rhombohedral Th6Pd5Au3 (space group R3)
functional: PBE
net transport spin polarization along the majority-spin direction: 0.0 %

Heusler Cu2TiIn
functional: r²SCAN
net transport spin polarization along the majority-spin direction: 0.0 %
lowest plasma frequency ωp along any direction: 4.53 eV
maximum directional plasma frequency ωp,max: 4.53 eV
resistivity–mean free path product: 12.4 10⁻¹⁶ Ω m²
best-axis ρλ product: 12.4 10⁻¹⁶ Ω m²
resistivity × electron MFP, worst axis: 12.4 10⁻¹⁶ Ω m²